Calculated properties

Task: estimate the rev-vdW-DF2 result for cyclo[CH(SiI3)CHCHCHCH] adsorbed on a Mo/Si-terminated tetragonal MoSi2(110) slab (remark: this method missed its lab check on binding energies; some starts fell apart, so it may be short-lived).
Answer: ΔG_ads (harmonic approximation, 200 °C, 10 Pa) -1.55 eV, ΔG_ads (harmonic approximation, 300 °C, 10 Pa) -1.26 eV and ΔG_ads (harmonic approximation, 400 °C, 10 Pa) -0.97 eV

Task: estimate the rev-vdW-DF2 result for Hacac on Ir(100) (Hacac: acetylacetone (enol)) (remark: this method missed its lab check on binding energies).
Answer: ΔG_ads (harmonic approximation, 200 °C, 10 Pa) -0.71 eV, ΔG_ads (harmonic approximation, 300 °C, 10 Pa) -0.38 eV and ΔG_ads (harmonic approximation, 400 °C, 10 Pa) -0.06 eV

Q: What does optB88-vdW//rev-vdW-DF2 give for H2O* on Al-terminated NiAl(100) (remark: the same calculation in rev-vdW-DF2 missed its lab check on binding energies)?
A: The ΔG_ads (harmonic approximation, 200 °C, 10 Pa) is 0.23 eV, the ΔG_ads (harmonic approximation, 300 °C, 10 Pa) is 0.45 eV and the ΔG_ads (harmonic approximation, 400 °C, 10 Pa) is 0.67 eV.

Task: estimate the optB88-vdW//rev-vdW-DF2 result for CH3CHCHC(CH3)O/RuAl(110) with mixed Al/Ru termination (remark: the same calculation in rev-vdW-DF2 missed its lab check on binding energies).
Answer: ΔG_ads (harmonic approximation, 200 °C, 10 Pa) -0.90 eV, ΔG_ads (harmonic approximation, 300 °C, 10 Pa) -0.60 eV and ΔG_ads (harmonic approximation, 400 °C, 10 Pa) -0.29 eV

Task: estimate the optB88-vdW//rev-vdW-DF2 result for CH3C(CH2)NH2 adsorbed on the (010) surface of NiSi with mixed Ni/Si termination (lattice parameters b < a < c) (remark: the same calculation in rev-vdW-DF2 missed its lab check on binding energies).
Answer: ΔG_ads (harmonic approximation, 200 °C, 10 Pa) -0.87 eV, ΔG_ads (harmonic approximation, 300 °C, 10 Pa) -0.56 eV and ΔG_ads (harmonic approximation, 400 °C, 10 Pa) -0.25 eV

Task: estimate the rev-vdW-DF2 result for CH3CHNCH3* on Al-terminated Ni2Al3(10-11) (remark: this method missed its lab check on binding energies).
Answer: ΔG_ads (harmonic approximation, 200 °C, 10 Pa) -0.90 eV, ΔG_ads (harmonic approximation, 300 °C, 10 Pa) -0.62 eV and ΔG_ads (harmonic approximation, 400 °C, 10 Pa) -0.34 eV

Q: What does rev-vdW-DF2 give for CH3NH2 on θ-CuAl2(101), Al/Cu termination (remark: this method missed its lab check on binding energies)?
A: The ΔG_ads (harmonic approximation, 200 °C, 10 Pa) is 0.17 eV, the ΔG_ads (harmonic approximation, 300 °C, 10 Pa) is 0.41 eV and the ΔG_ads (harmonic approximation, 400 °C, 10 Pa) is 0.64 eV.

Q: What does rev-vdW-DF2 give for AlCl2I adsorbed on Al/Cu-terminated η2-CuAl(001) (axes b < c < a) (remark: this method missed its lab check on binding energies)?
A: The ΔG_ads (harmonic approximation, 200 °C, 10 Pa) is -0.94 eV, the ΔG_ads (harmonic approximation, 300 °C, 10 Pa) is -0.66 eV and the ΔG_ads (harmonic approximation, 400 °C, 10 Pa) is -0.40 eV.

Task: estimate the optB88-vdW//rev-vdW-DF2 result for Al(CH3)3 on Al-terminated D0₂₃-ZrAl3(110) (remark: the same calculation in rev-vdW-DF2 missed its lab check on binding energies; some starts fell apart, so it may be short-lived).
Answer: ΔG_ads (harmonic approximation, 200 °C, 10 Pa) 0.23 eV, ΔG_ads (harmonic approximation, 300 °C, 10 Pa) 0.51 eV and ΔG_ads (harmonic approximation, 400 °C, 10 Pa) 0.79 eV

Q: What does r2SCAN+rVV10//rev-vdW-DF2 give for F adatom on Hf/N-terminated HfN(100) (remark: the same calculation in rev-vdW-DF2 missed its lab check on binding energies)?
A: The ΔG_ads (harmonic approximation, 200 °C, 10 Pa) is -5.39 eV, the ΔG_ads (harmonic approximation, 300 °C, 10 Pa) is -5.18 eV and the ΔG_ads (harmonic approximation, 400 °C, 10 Pa) is -4.98 eV.

Task: estimate the rev-vdW-DF2 result for SiCl3CH3/CoSi2(110) with mixed Co/Si termination (remark: this method missed its lab check on binding energies).
Answer: ΔG_ads (harmonic approximation, 200 °C, 10 Pa) 0.74 eV, ΔG_ads (harmonic approximation, 300 °C, 10 Pa) 0.98 eV and ΔG_ads (harmonic approximation, 400 °C, 10 Pa) 1.22 eV

Task: estimate the optB88-vdW//rev-vdW-DF2 result for CH4 adsorbed on Rh(100) (remark: the same calculation in rev-vdW-DF2 missed its lab check on binding energies).
Answer: ΔG_ads (harmonic approximation, 200 °C, 10 Pa) 0.59 eV, ΔG_ads (harmonic approximation, 300 °C, 10 Pa) 0.74 eV and ΔG_ads (harmonic approximation, 400 °C, 10 Pa) 0.89 eV